Computed values

When MgAlInSiO<sub>6</sub> (R3, No. 146) is calculated with BEEF-vdW, the E<sub>form</sub> is -2.51 eV/atom. We ran DFT-r2SCAN on Ta<sub>3</sub>Sn (Pm-3n, No. 223) and found that its E<sub>form</sub> is -0.08 eV/atom. We ran MACE-MPA-0 (machine-learned potential) on WGa<sub>8</sub> (I4/mmm, No. 139) and found that its E<sub>form</sub> is 0.14 eV/atom. We ran BLYP on TiTaFeNi (F-43m, No. 216) (remark: doubtful: it includes the strain energy of another functional's geometry) and found that its E<sub>form</sub> is -0.22 eV/atom. We ran DFT-r2SCAN on TiBr<sub>2</sub>Cl (Ama2, No. 40) (remark: doubtful: it includes the strain energy of another functional's geometry) and found that its E<sub>form</sub> is -1.68 eV/atom. When cubic perovskite KUO<sub>3</sub> is calculated with SevenNet-l3i5 (machine-learned potential), the E<sub>form</sub> is -2.92 eV/atom. When it is measured, the formation enthalpy is -1522.9 kJ/mol (powder, 298.15 K, solution calorimetry). We ran rev-vdW-DF2 on Ti<sub>3</sub>Te<sub>2</sub>Se (C2/m, No. 12) and found that its E<sub>form</sub> is -0.84 eV/atom. When InTlF<sub>6</sub> (P3, No. 143) is calculated with DFT-PBEsol, the E<sub>form</sub> is -2.14 eV/atom. We ran PET-MAD-S 1.6 (machine-learned potential) on sulvanite Cu<sub>3</sub>VS<sub>4</sub> and found that its E<sub>form</sub> is -0.74 eV/atom. We ran DFT-HSE06 on CoAlNO (Pmc21) (remark: not the ground state) and found that its E<sub>form</sub> is -1.61 eV/atom. We ran AM05 on Tl<sub>4</sub>MoS<sub>4</sub> (P-43m, No. 215) and found that its E<sub>form</sub> is -0.29 eV/atom. We ran DFT-PBEsol on TiMoCu4Ag2 (P-4m2) and found that its E<sub>form</sub> is 0.42 eV/atom.